Computed values

| crystal | system | method | remark | ω_harm [cm^-1] |
|---|---|---|---|---|
| hydroxylated (101) face of α-cristobalite SiO2 with 4.9 OH nm⁻² present as single silanols | band of the symmetric N-H stretch of weakly hydrogen-bonded NH2 bonded to N (mixed with the N-H stretch of NH bonded to Mo and N; one mode per cell) at the reacting site after the step O-MoCl4* + N2H4 → O-MoCl3(NHNH2)* + HCl (earlier: MoCl5 binds at O-H and loses Cl as HCl), slab model with a cell area of 1.6 nm² | rev-vdW-DF2 | such values missed their lab check in r2SCAN+rVV10; the product may have lower forms | 3325 |